crystal  space group  case  method  E_surf [J m⁻²]
Sc4TiN5  I4/mmm  (110) surface  r²SCAN  1.3
MnFe  Pmma  (100) surface  r²SCAN  1.8